{"formula": "cubic ZrN", "sg": "Fm-3m", "case": "unsupported (110) film with a thickness of 1.13 nm, made, 7-layer slab", "xc": "r2SCAN", "remark": "magnetic here, unlike the bulk, perhaps spuriously", "largest atomic magnetic moment [μB]": 0.27, "lowest atomic magnetic moment (negative if opposed to the largest) [μB]": -0.01, "net sum of the atomic magnetic moments (per 14-atom cell) [μB]": 0.55}
{"formula": "tetragonal NbP", "sg": "I4₁md", "case": "unsupported (100) film with a thickness of 0.67 nm, made, thickness: 4 atomic layers, adsorbate: O (ordered, top side only), coverage: 2.6 atoms/nm²", "xc": "RPBE on rescaled r²SCAN geometries", "remark": "functionals differ widely on its moments", "largest atomic magnetic moment [μB]": 0.00}
{"formula": "cubic TaC", "sg": "Fm-3m", "case": "unsupported nanowire of diameter 0.42 nm with its axis along [110], made, 4 atoms per unit cell, composition Ta₂C₂", "xc": "RPBE on rescaled r²SCAN geometries", "largest atomic magnetic moment [μB]": 0.46, "lowest atomic magnetic moment (negative if opposed to the largest) [μB]": -0.04, "net sum of the atomic magnetic moments (per 4-atom cell) [μB]": 0.84}
{"formula": "cubic OsAl", "sg": "Pm-3m", "case": "unsupported nanowire of diameter 0.81 nm with its axis along [111], made, 20 atoms per unit cell, composition Al₁₀Os₁₀", "xc": "r2SCAN", "remark": "partly reconstructed from the ideal cut; magnetic here, unlike the bulk, perhaps spuriously; functionals differ widely on its moments; another spin state competes; another spin state is nearly tied, and may conduct very differently", "largest atomic magnetic moment [μB]": 0.72, "lowest atomic magnetic moment (negative if opposed to the largest) [μB]": -0.20, "net sum of the atomic magnetic moments (per 20-atom cell) [μB]": 0.68}
{"formula": "hexagonal TaN", "sg": "P-6m2", "case": "mode I cleavage on (10-11), WC prototype, cleavage through the 1.59 Å interlayer gap, complementary Ta and N terminations", "xc": "r2SCAN", "remark": "r2SCAN probably overstates the clean faces' magnetism", "largest atomic magnetic moment (at a rigid opening of 1.05 Å) [μB]": 0.25, "largest atomic magnetic moment (at a rigid opening of 1.4 Å) [μB]": 0.45, "largest atomic magnetic moment (at a rigid opening of 1.9 Å) [μB]": 0.46, "largest atomic magnetic moment (at a rigid opening of 2.6 Å) [μB]": 0.42, "largest atomic magnetic moment (at a rigid opening of 3.6 Å) [μB]": 0.41, "largest atomic magnetic moment (rigidly separated, far apart) [μB]": 0.40}
{"formula": "cubic Nb", "sg": "Im-3m", "case": "unsupported (111) film with a thickness of 1.82 nm, made, 19-layer slab", "xc": "r2SCAN", "remark": "magnetic here, unlike the bulk, perhaps spuriously; functionals differ widely on its moments", "largest atomic magnetic moment [μB]": 0.64, "lowest atomic magnetic moment (negative if opposed to the largest) [μB]": -0.21, "net sum of the atomic magnetic moments (per 19-atom cell) [μB]": 1.48}
{"formula": "trigonal Cu₂Al₃", "sg": "P-3m1", "case": "unsupported (0001) film with a thickness of 2 nm, made, 20 atomic layers, Al termination top and bottom, bulk-truncated d12(Al–Cu) = 0.95 Å", "xc": "r2SCAN", "remark": "magnetic here, unlike the bulk, perhaps spuriously; another spin state competes", "largest atomic magnetic moment [μB]": 0.06, "lowest atomic magnetic moment (negative if opposed to the largest) [μB]": 0.00, "net sum of the atomic magnetic moments (per 20-atom cell) [μB]": 0.18}
{"formula": "cubic Ni", "sg": "Fm-3m", "case": "unsupported nanowire of diameter 0.47 nm with its axis along [111], made, 10 atoms per unit cell", "xc": "r²SCAN on rescaled PBEsol geometries", "remark": "a lower magnetic state may have been missed", "largest atomic magnetic moment [μB]": 0.99, "lowest atomic magnetic moment (negative if opposed to the largest) [μB]": 0.84, "net sum of the atomic magnetic moments (per 10-atom cell) [μB]": 9.10}
{"formula": "NbAs", "sg": "I41md", "case": "free-standing 1.13 nm thick (112) film, 10 atomic layers, unlike faces with the top one Nb-terminated, with 3.2 F atoms/nm² adsorbed in an ordered layer on the top face", "xc": "RPBE on rescaled r²SCAN geometries", "remark": "functionals differ widely on its moments", "largest atomic magnetic moment [μB]": 0.41, "lowest atomic magnetic moment (negative if opposed to the largest) [μB]": -0.02, "net sum of the atomic magnetic moments (per 21-atom cell) [μB]": 0.67}